| formula | space group | system | method | remark | work function Φ [eV] |
|---|---|---|---|---|---|
| Ru2YGeSi | - | thin (100)-oriented layer, thickness ~8 Å, Co replacing the outermost Ru atoms | HSE06 | doubtful: this k-mesh is coarse for a metal | 3.9 |
| Mo2W3Nb(110) slab | P4/mmm | 8.9 Å thin film | PBEsol | - | 4.7 |